MEAM (force field) run on Co3FeMnNi3 [P-4m2] finished: modulus of rigidity (Hill average) = 78.74 GPa, isotropic Young's modulus in the Voigt–Reuss–Hill (VRH) scheme = 207.5 GPa, elastic modulus C11 = 263.3 GPa, elastic modulus C12 = 153.6 GPa, elastic modulus C13 = 150.5 GPa, elastic modulus C33 = 269.3 GPa